{"compound": "Ti substituting for W at the coincidence interface of tetragonal WSi2(110) with Ta-terminated WC-type TaN(0001)", "system": "areal solute density 1/0.71 nm⁻², commensurate 4:9 surface cells, θ = 0.2°, ε(TaN) = 3.1%, 2.3%", "method": "r²SCAN", "remark": "not checked against measurements; an idealized interface, with no sites tried inside the TaN; the host has moments that may be an artifact; the conductor would break within itself first", "free-surface segregation energy E_seg^FS (solute on the TaN fracture surface, referenced to a substitutional site in bulk WSi2, negative if bound) [eV]": 0.90}
{"compound": "dissociation of adsorbed CH3CH2OH into adsorbed CH2CH2OH and H on Cl-precovered Mo(110) (8.9 Cl atoms per nm²)", "system": "slab cell with a surface area of 1.12 nm²", "method": "rev-vdW-DF2", "remark": "not checked against measurements; the layer rearranges into a higher form than its reference, and a lower one may exist", "reaction energy with each species adsorbed separately [eV]": 1.00}
{"compound": "GeO2/Ge(001)", "system": "model's 4 Ge atoms bonded to three Ge and one O in the Ge in a stack", "method": "PBEsol on HSE06 geometries", "remark": "atoms' shifts narrowly missed their lab check; one small model of the interface", "average Ge 2p binding-energy shift in the initial-state approximation, referenced to the mean of the interior Ge atoms [eV]": 0.07, "lowest initial-state Ge 2p BE shift with respect to the average line position in the Ge interior [eV]": -0.07, "maximum initial-state contribution to the Ge 2p binding-energy shift relative to the average line in the Ge interior [eV]": 0.27}
{"compound": "reaction AlCl3* → AlCl2* + Cl* on Al-terminated γ-TiAl(110) precovered with 6.6 I per nm²", "system": "slab cell with a surface area of 1.37 nm²", "method": "r2SCAN+rVV10//rev-vdW-DF2", "remark": "the same calculation in rev-vdW-DF2 missed its lab check on clean surfaces' barriers; the barrier may be far too high, as the path may not begin at the reactant's lowest pose; the surface itself rearranges; may include a further rebuilding of the surface; any barrier to entering the layer is left out; the slab's lower magnetic state isn't used", "energy of the activated complex relative to the reactant in the gas phase [eV]": 0.07}
{"compound": "pristine monoclinic HfO2(-111)", "system": "Co atom (in C11H10Co2O5; bonded to 5 C and Co) of the adsorbed product of the step CCTBA → CO* + C11H10Co2O5* (CCTBA dissociates at its Co-C bond), at a coverage of 0.76/nm²", "method": "r2SCAN+rVV10", "remark": "the product may have lower forms", "minimum Co–C bond length [Å]": 1.73, "maximum Co–C bond length [Å]": 1.99, "bonded Co–Co distance [Å]": 2.45, "vertical position with respect to the top non-H surface atom prior to adsorption [Å]": 3.3}
{"compound": "alpha-cristobalite SiO2 (101) surface carrying 4.9 × 10¹⁴ single silanols/cm²", "system": "band of the O-H stretch of OH bonded to Si (one mode per cell) at the reacting site before the step O-SiMe3* + ZrCp(NMe2)3 → O-Zr(C5H5)(NMe2)2* + SiMe3(NMe2) (earlier: SiMe3(NMe2) binds at O-H and loses NMe2 as HNMe2), 1.6 nm² per periodic cell", "method": "rev-vdW-DF2", "remark": "not checked against measurements", "infrared band strength per cell for out-of-plane polarisation [km/mol]": 27}
{"compound": "CHCHCCHO* dissociation to CHCHCCH* + O* at the (100) surface of iridium", "method": "optB88-vdW//rev-vdW-DF2", "remark": "not checked against measurements", "reaction energy with each species adsorbed separately [eV]": 0.01}
{"compound": "step CH3N(CH2)CH2CH(CH3)O* → CH3NCH2CH(CH3)O* + CH2* on the θ phase of CuAl2, (101) facet, Al/Cu-terminated", "method": "rev-vdW-DF2", "remark": "this method missed its lab check; the surface itself rearranges", "transition-state energy relative to the adsorbed reactant [eV]": 1.16}